First-principles data

LaYO3 (space group Pmn21, orthorhombic) / MACE-MPA-0 (machine-learned potential) / E_f -3.5 eV per atom
Sc10BC (space group C2/m, monoclinic) / DFT-r2SCAN (remark: doubtful: it includes the strain energy of another functional's geometry) / E_f -0.1 eV per atom
Zn5In2Te4Se4 (space group C2, monoclinic) / DFT-r2SCAN / E_f -0.6 eV per atom
BaAgF5 (space group P-1, triclinic) / DFT-r2SCAN / E_f -2.5 eV per atom
AgCuAl2S4 (space group I-42m, tetragonal) / DFT-PBEsol / E_f -0.8 eV per atom
YNiZnSi2 (space group I-4m2) / DFT-PBEsol / E_f -0.7 eV per atom
NbSnSe4 (space group C2/m), sheet, 1 layer / optB88-vdW / E_f -0.4 eV per atom
full-Heusler HfNi2Sn (space group Fm-3m, cubic) / DFT-r2SCAN / E_f -0.5 eV per atom
Mn3PtNi4 (space group Cmmm, orthorhombic) / MACE-MPA-0 (machine-learned potential) / E_f -0.1 eV per atom
Sc4O5 (space group I4/m, tetragonal) / DFT-PBEsol / E_f -3.3 eV per atom
InB3P2As2 (space group Amm2, orthorhombic) / PBEsol+D3(BJ) (remark: doubtful: it includes the strain energy of another functional's geometry) / E_f 0.2 eV per atom
Mg6Zn2SeS5Te2 (space group Fmm2, orthorhombic) / DFT-r2SCAN / E_f -1.3 eV per atom
Cu2ZnO3 (space group Pmmn, orthorhombic) / DFT-HSE06 (remark: doubtful: it includes the strain energy of another functional's geometry) / E_f -0.7 eV per atom
LaNiO6I (space group P312, trigonal) / SOGGA (remark: doubtful: it includes the strain energy of another functional's geometry) / E_f -1.5 eV per atom
Nb5Pt4Cu (space group P4/mmm, tetragonal) / DFT-HSE06 (remark: doubtful: it includes the strain energy of another functional's geometry) / E_f -0.6 eV per atom
MoNi2Si3 (space group Pmc21, orthorhombic) / PET-OMat-S (machine-learned potential) / E_f -0.4 eV per atom
ScPtNiGa (space group P63mc, hexagonal) / DFT-r2SCAN / E_f -0.9 eV per atom
Sr2Ni6Sn (space group C2/m, monoclinic) / DFT-HSE06 / E_f 0.0 eV per atom
CaIrGaAl (space group R3m) / r²SCAN+SOC (remark: doubtful: it includes the strain energy of another functional's geometry) / E_f -0.7 eV per atom
PdAg4Zn5 (space group P4/mmm) / DFT-PBEsol / E_f -0.2 eV per atom
Y3Cu4Si2Ge2 (space group Cm, monoclinic) / DFT-r2SCAN / E_f -0.7 eV per atom
HfTa2NbN4 (space group P3m1, trigonal) / DFT-HSE06 (remark: doubtful: it includes the strain energy of another functional's geometry) / E_f -1.3 eV per atom
MgRuGa (space group Amm2) / DFT (LDA) (remark: doubtful: it includes the strain energy of another functional's geometry) / E_f -0.2 eV per atom
RbCdInI6 (space group P312) / MACE-MPA-0+D3(BJ) (machine-learned potential) (remark: doubtful: it relaxed to a cell whose proportions differ from the given one's by over 8%) / E_f -1.0 eV per atom
Hf4Pd2AgAu5 (space group I4mm, tetragonal) / DFT-r2SCAN / E_f -0.7 eV per atom
Ru2P3N (space group Pm) / MACE-MPA-0 (machine-learned potential) / E_f -0.2 eV per atom
Sc4C2Bi (space group R-3m, rhombohedral) / DFT-r2SCAN / E_f -0.7 eV per atom
Zr3Pt2Ni (space group P21/m, monoclinic) / MACE-MPA-0 (machine-learned potential) / E_f -0.9 eV per atom
ScAlGe (space group I4/mmm) / PET-OMat-S (machine-learned potential) / E_f -0.6 eV per atom
Ni4Mn3Fe (space group I4/mmm, tetragonal) / r²SCAN+rVV10 (remark: doubtful: it relaxed to a cell whose proportions differ from the given one's by over 8%) / E_f -0.2 eV per atom
Ti8Fe3CoIn4 (space group P1, triclinic) / DFT-HSE06 (remark: doubtful: it includes the strain energy of another functional's geometry) / E_f 0.0 eV per atom
SrTa2O6 (space group P-31m, trigonal) / MACE-MPA-0 (machine-learned potential) / E_f -3.2 eV per atom